Computed values

AlMo2SiGe2 (#38) / optB88-vdW / density of states within about 0.4 eV of the Fermi energy: 0.410 states/eV per atom
Cu9GaAl2 (P4/mmm), Pb substituting for Al, 1 in 8 / GGA-PBEsol / density of states within about 0.4 eV of the Fermi energy: 0.291 states/eV per atom
La2Pd3InSn4 (P-4m2), neutral Sn vacancy (site 3 of 3), 30-atom cell / HSE / density of states within about 0.4 eV of the Fermi energy: 0.380 states/eV per atom
Sc8C4S2TeSe (#44) / HSE / density of states within about 0.4 eV of the Fermi energy: 0.086 states/eV per atom / enthalpy of mixing ΔH_mix from the P-6m2 end members Sc4C2SSe and Sc4C2STe: 13.00 meV/atom
Nb3B4 (C2/m), Se substituting for B (9-fold site), 1 in 20 / GGA-PBEsol / density of states within about 0.4 eV of the Fermi energy: 0.337 states/eV per atom
SnGaAuZr (#47), substitutional Tl on the Ga site, 1 in 8 / r²SCAN+D3(BJ) / density of states within about 0.4 eV of the Fermi energy: 0.402 states/eV per atom
Sn4SeS3Te4 (#8) / r²SCAN / density of states within about 0.4 eV of the Fermi energy: 0.242 states/eV per atom
PtLa4SeS2 (#10), substitutional P on the Se site, 1 in 4 / GGA-PBEsol / density of states within about 0.4 eV of the Fermi energy: 0.641 states/eV per atom